DFT results

crystal  space group  case  method  remark  energy of substitution [eV]
rhombohedral Hf8CN4  R-3m  oxygen substitutional on nitrogen (site 2 of 2), 1 out of 8  PBEsol  -  -0.80
cubic SnRh3  Pm-3m  zinc substitutional on tin, 1 out of 8  PBEsol  doubtful  0.87
monoclinic TaTi2  P2_1/m  hafnium substitutional on titanium (site 1 of 8), 1 out of 32  MACE-MPA-0 (machine-learned potential)  -  0.19
wolframite-type VInO4  P2/c  bromine substitutional on oxygen (2-fold site), 1 out of 16  r2SCAN  -  2.77
MgSiO3 post-perovskite  Cmcm  Se substituting for Mg, 1 in 6  r2SCAN  -  8.93
tetragonal ReSTe  I-4m2  ruthenium substitutional on rhenium, 1 out of 8  r2SCAN  -  0.61
tetragonal PdRh3  P4/mmm  iridium substitutional on rhodium (next to 12 Rh), 1 out of 24  r2SCAN  -  -0.17
orthorhombic Ge8SiC  Imm2  aluminum substitutional on silicon, 1 out of 5  SevenNet-0 (machine-learned potential)  doubtful: it relaxed to a cell whose proportions differ from the given one's by over 8%  0.10